First-principles data

formula; symmetry; system; functional; remark; result
Ni2KGe2; No. 139; -; DFT (r2SCAN); -; bulk elastic modulus 32 GPa
Au2AgCa2; No. 71; -; DFT (r2SCAN); -; E_f -0.67 eV atom⁻¹
Rh2TiHf; No. 123; (114) slab; DFT (r2SCAN); -; work function Φ 3.69 eV
Hf15Y16GeO56; No. 166; -; DFT (r2SCAN); -; net spin moment 0.00 Bohr magnetons per atom
InYS3; No. 11; -; HSEsol; -; E_f -1.48 eV atom⁻¹
Bi16O25; No. 121; -; hybrid DFT (HSE06); -; calculated bandgap energy 0.59 eV
GaBiTeO6; No. 149; -; DFT (r2SCAN); -; E_f -1.50 eV atom⁻¹
SnGeS4; No. 82; -; r²SCAN+rVV10; -; "calculated density 3.50 g/cc; signed distance to the hull of all other phases (positive above) 50 meV/atom; cohesion energy 3.72 eV atom⁻¹"
Fe8MnTa3; No. 156; -; DFT (r2SCAN); -; E_f -0.09 eV atom⁻¹
Lu2CaO4; No. 62; -; DFT-PBEsol; -; E_f -3.42 eV atom⁻¹
elemental ruthenium; No. 225; (110) slab; DFT (r2SCAN); -; surface energy γ 2.99 J/m²
Rh2Th5; No. 15; (11-1) slab; DFT (r2SCAN); -; surface energy γ 1.19 J/m²
ScCaSb; No. 129; -; r²SCAN+rVV10; -; "shear modulus G 36 GPa; elastic modulus 88 GPa"
Ta3SiC; No. 63; -; DFT (r2SCAN); -; "shear modulus G 134 GPa; elastic modulus 341 GPa"
Ti9C2N4; No. 165; -; DFT (r2SCAN); -; net spin moment 0.00 Bohr magnetons per atom
Sn4Cu4Nd3; No. 71; -; DFT (r2SCAN); 4f levels left out; calculated bandgap energy 0.00 eV